crystal  space group  method  ε_inf specified in the AMSET settings
SnGe4Te4Se  R3m  perturbation theory (r²SCAN)  34.2